First-principles data

| Formula | Symmetry | Case | Method | Theoretical band gap Eg [eV] |
|---|---|---|---|---|
| MgO₃Sn₂ | #59 | isolated sheet, 2L | HSE06+D3 | 2.16 |
| FS₂SnSr | #129 | (100) surface, 7.8 Å thick layer | HSE06 | 1.66 |
| Ag₃Cd₂Pd₄ | #71 | - | r2SCAN | 0.00 |
| Mo₃Se₈Ta | #6 | isolated sheet, 2L | rVV10 | 0.00 |
| β2-F₆Na₂Th | - | (10-10) surface, 5.2 Å thick layer | r²SCAN+SOC | 6.97 |
| LaRhPdSbAs | P4/nmm | - | HSE06 | 0.00 |
| InScSr | #129 | (100) surface, 7.4 Å thick layer | LDA | 0.00 |
| GeLa₂Rh₃ | #194 | (10-10) surface, 14.6 Å thick layer | HISS | 0.00 |